Simulation summary

[DFT (LDA)] disodium oxide (P42/mnm, No. 136): calculated minimum direct band gap = 1.147 eV